Computed values

| crystal | symmetry | theory | result |
|---|---|---|---|
| half-Heusler HfCoBi | - | r²SCAN | elastic constant (C11) 265 GPa; elastic constant (C12) 71.9 GPa; elastic constant (C44) 61.0 GPa |
| HfSnSi2O7 | C2 | r²SCAN | elastic constant (C46) 24.6 GPa |
| Li2B6O9F2 | Cc | r²SCAN | elastic constant (C44) 18.1 GPa; elastic constant (C55) 19.5 GPa; elastic constant (C66) 36.3 GPa; elastic constant (C15) 12.0 GPa; elastic constant (C25) 13.3 GPa; elastic constant (C35) 23.0 GPa |
| CaGa4O7 | Pmn21 | r²SCAN | elastic constant (C11) 78.9 GPa; elastic constant (C12) -2.3 GPa; elastic constant (C13) 6.3 GPa; elastic constant (C22) 38.0 GPa; elastic constant (C23) -8.5 GPa; elastic constant (C33) 70.3 GPa |
| Mg2InSbO6 | R3 | r²SCAN | elastic constant (C15) -4.8 GPa |
| Zn2MnSe3 | Cc | r2SCAN and PBEsol+U | elastic constant (C44) 20.6 GPa; elastic constant (C55) 20.6 GPa; elastic constant (C66) 26.3 GPa; elastic constant (C15) 8.7 GPa; elastic constant (C25) -7.9 GPa; elastic constant (C35) 0.2 GPa |
| SrLaGa3O7 | Cmm2 | r²SCAN | elastic constant (C11) 208 GPa; elastic constant (C12) 70.6 GPa; elastic constant (C13) 73.7 GPa; elastic constant (C22) 178 GPa; elastic constant (C23) 62.3 GPa; elastic constant (C33) 176 GPa |
| Ca2Si5N8 | Cc | r²SCAN | elastic constant (C44) 109 GPa; elastic constant (C55) 107 GPa; elastic constant (C66) 79.0 GPa; elastic constant (C15) 5.5 GPa; elastic constant (C25) -1.0 GPa; elastic constant (C35) -20.0 GPa |
| NiCO4 | P21 | r2SCAN+U and HSE06 | elastic constant (C44) 32.2 GPa; elastic constant (C55) 28.2 GPa; elastic constant (C66) 22.4 GPa; elastic constant (C15) 0.3 GPa; elastic constant (C25) 9.3 GPa; elastic constant (C35) -7.0 GPa |
| SrLaPSe | R3m | r2SCAN+rVV10 and r2SCAN | elastic constant (C11) 109 GPa; elastic constant (C12) 31.3 GPa; elastic constant (C13) 38.6 GPa; elastic constant (C33) 93.5 GPa; elastic constant (C44) 44.7 GPa; elastic constant (C14) 12.7 GPa |
| BaSiTeO6 | P312 | r²SCAN | elastic constant (C11) 262 GPa; elastic constant (C12) 104 GPa; elastic constant (C13) 55.7 GPa; elastic constant (C33) 152 GPa; elastic constant (C44) 40.7 GPa; elastic constant (C15) -20.3 GPa |
| BaCaMgAsP | Cmc21 | r2SCAN+rVV10 and r2SCAN | elastic constant (C44) 25.2 GPa; elastic constant (C55) 36.3 GPa; elastic constant (C66) 45.8 GPa |
| silver lanthanum double molybdate | I-4 | r²SCAN | elastic constant (C11) 127 GPa; elastic constant (C12) 71.0 GPa; elastic constant (C13) 56.9 GPa; elastic constant (C33) 115 GPa; elastic constant (C44) 22.8 GPa; elastic constant (C66) 38.3 GPa |
| CuV5O12 | C2 | PBEsol+U | elastic constant (C44) 24.2 GPa; elastic constant (C55) 29.8 GPa; elastic constant (C66) 40.4 GPa; elastic constant (C15) -3.7 GPa; elastic constant (C25) -4.8 GPa; elastic constant (C35) -3.2 GPa |
| InGaCrF6 | C2 | r2SCAN+U and HSE06 | elastic constant (C44) 10.7 GPa; elastic constant (C55) 9.8 GPa; elastic constant (C66) 12.3 GPa; elastic constant (C15) 2.7 GPa; elastic constant (C25) -4.9 GPa; elastic constant (C35) -1.3 GPa |
| Zn2(SeO4)(TeO3) | P21 | r²SCAN | elastic constant (C44) 18.5 GPa; elastic constant (C55) 28.7 GPa; elastic constant (C66) 24.4 GPa; elastic constant (C15) 17.6 GPa; elastic constant (C25) 7.2 GPa; elastic constant (C35) 19.7 GPa |